Computed values

Calculations on H_i in amorphous InGaZnO4 with a low mass density of 4.75 g/cm³ (number of atoms: 168, sample index: 1) with DD-PBE0 (remark: a learned potential made the glass; the activation energy is too high, to judge by measurements) yield a long-range migration barrier from the lowest-energy site, charge state +1 of 1.26 eV.
Calculations on oxygen vacancy in amorphous Ga–Zn–O (Ga:Zn = 5:1) (number of atoms: 174, sample index: 3) with HSE06 (remark: a learned potential made the glass; not checked against measurements; corrected for the glass's own relaxation) yield a long-range migration barrier from the lowest-energy site, charge state +2 of 1.56 eV.
With HSE06 (relaxed in HSE06), we obtain for oxygen vacancy in amorphous Ga–Zn–O (Ga:Zn = 1:1) (number of atoms: 162, sample index: 8) (remark: a learned potential made the glass; not checked against measurements) a long-range migration barrier from the lowest-energy site, charge state +2 of 2.32 eV.
With HSE06, we obtain for oxygen vacancy in amorphous In–Zn–O (In:Zn = 2:1) (number of atoms: 168, sample index: 7) (remark: a learned potential made the glass; not checked against measurements; corrected for the glass's own relaxation) a long-range migration barrier from the lowest-energy site, charge state +2 of 1.25 eV.